Q: What does r²SCAN give for Ni4IrCu4 intermetallic (I4/mmm)?
A: The enthalpy of formation is 0.08 eV/atom.

Q: What does r2SCAN+rVV10 give for C14H14O5 (P-1)?
A: The enthalpy of formation is -0.31 eV/atom.

Task: estimate the r²SCAN result for BaSr2In2O6 (barium strontium indium oxide) (I4mm).
Answer: enthalpy of formation -2.43 eV/atom

Q: What does r²SCAN give for Zr4NiP (zirconium nickel phosphide) (P4/mcc)?
A: The enthalpy of formation is -0.70 eV/atom.

Task: estimate the r2SCAN+rVV10 result for C20H12CuN2O4 (C2/c).
Answer: enthalpy of formation -0.16 eV/atom

Q: What does r2SCAN+rVV10 give for La3BiAsO (P21/m)?
A: The enthalpy of formation is -2.07 eV/atom.

Q: What does r²SCAN give for CaLaSn4 (Cmcm)?
A: The enthalpy of formation is -0.56 eV/atom.

Q: What does r²SCAN give for Sr2NiPd4Ga3 (P-4m2)?
A: The enthalpy of formation is -0.61 eV/atom.

Q: What does r²SCAN give for YZnGa3 intermetallic (I4mm)?
A: The enthalpy of formation is -0.46 eV/atom.

Task: estimate the r²SCAN result for Y11In6Ge4 (I4/mmm).
Answer: enthalpy of formation -0.82 eV/atom

Task: estimate the r²SCAN result for Mn2PdPt5 intermetallic (Pbam).
Answer: enthalpy of formation -0.49 eV/atom

Task: estimate the r²SCAN result for La21Fe8Si7C12 (Fm-3m).
Answer: enthalpy of formation -0.41 eV/atom